Simulation summary

formula & case & functional & remark & result \\
\hline
amorphous In-Ga-Zn-O (In:Ga:Zn = 2:1:3) & Zn atom (bonded to 4 O; 3.39 Å from the defect) at interstitial H (charge -1; as H on metal; nearest metals Ga at 1.6 Å, Ga at 2.0 Å, Zn at 2.6 Å, Zn at 3.1 Å and In at 3.3 Å) & HSE06 on r²SCAN geometries & such values missed their lab check; a learned potential made the glass; usually not the lowest form at this charge & ⁶⁷Zn quadrupolar coupling constant C_Q 16.1 MHz \\
Ga$_{2}$O$_{3}$ (amorphous) & Ga atom (neighbours O at 1.83, 1.90, 2.00 and 2.03 Å; nearest metal Ga at 2.74 Å; 1.71 Å from the defect) at an O vacancy (charge +1; the missing O was bonded to 3 Ga; nearest metals Ga at 1.7 Å, Ga at 1.7 Å, Ga at 1.8 Å, Ga at 3.7 Å and Ga at 3.7 Å) & LAK on r²SCAN geometries & a learned potential made the glass; this form is never the stable one in HSE06 & s-channel spin population in the atom's projector augmented-wave sphere 0.056 electrons; p component of the local spin magnetization in the PAW sphere 0.050 electrons; local d spin magnetization in the PAW sphere 0.013 electrons \\
amorphous indium gallium oxide with an atomic In:Ga ratio of 1:1 & O atom (bonded to 3 Ga; 3.73 Å from the defect) at interstitial H (charge -1; as a hydroxyl; nearest metals Ga at 2.4 Å, Ga at 2.5 Å, In at 2.7 Å, In at 2.7 Å and Ga at 2.7 Å) & HSE06 on r²SCAN geometries & such values missed their lab check; a learned potential made the glass; metals trap two of the electrons, and in HSE06 such forms are almost never as stable as charge +1; includes a lasting rearrangement of the glass & ¹⁷O QCC (C_Q) 5.64 MHz \\
gaseous ZnMe(OtBu) & - & PBE0-D3(BJ) & - & dipole moment μ 1.27 D; highest occupied molecular orbital (HOMO) energy -7.14 eV; calculated H-L gap 6.64 eV; zero-point vibrational correction 421.8 kJ/mol; standard molar entropy at 298 K 423 J/(mol K); harmonic vibrational frequency of the most intense IR band 1232 cm^-1 \\